Simulation summary

r2SCAN run on fcc Ir(111) / D513 Ni2Al3(11-20) junction, from bottom to top, interface supercell of 11:2 surface cells, strain no more than 2.6%, close-packed rows 2° off those of the crystal before (remark: an idealized interface) finished: net Bader charge per area of the lower Ir = -8.4 e/nm², net Bader charge per area of the upper Ni2Al3 = 8.4 e/nm²
r2SCAN run on fcc iridium(111) electrodes sandwiching roughly 5 Å of melt-quenched TaN, lowest-energy pick from 3 small samples, bottom up, close-packed rows parallel, leads twinned with respect to each other (remark: a learned potential made the glass) finished: net Bader charge per area of the lower Ir = -5.8 e/nm², net Bader charge per area of the TaN = 11.5 e/nm², net Bader charge per area of the upper Ir = -5.6 e/nm²
r2SCAN run on junction of two (111)-oriented face-centered cubic iridium crystals separated by 4 atomic planes of (110)-oriented body-centered cubic tungsten, stacking sequence from the bottom, 15:14:15 surface-cell match, coherency strain at most 1.8%, relative azimuthal rotation of close-packed rows between neighbours 11° then 11°, untwinned leads of identical orientation (remark: an idealized interface) finished: net Bader charge per area of the lower Ir = -5.2 e/nm², net Bader charge per area of the W = 10.3 e/nm², net Bader charge per area of the upper Ir = -5.2 e/nm²
r2SCAN run on the fcc Ir(111) / D023 Al3Zr(114) junction, listed from the bottom up, matched at 28:3 surface cells, strained by up to 1.4%, each crystal's close-packed rows turned from the last one's by 13° (remark: an idealized interface) finished: net Bader charge per area of the lower Ir = -11.6 e/nm², net Bader charge per area of the upper Al3Zr = 11.6 e/nm²